First-principles data

Compound  Symmetry  Method  Reduction in band dispersion at EF by G₀W₀ corrections to r²SCAN [%]  Occupied quasiparticle bandwidth from one-shot GW on r2SCAN [eV]  Quasiparticle residue ZF at the Fermi surface in G₀W₀ starting from r2SCAN
Ba₂BiCdO₆  #225  G0W0@r2SCAN  -4  7.37  0.54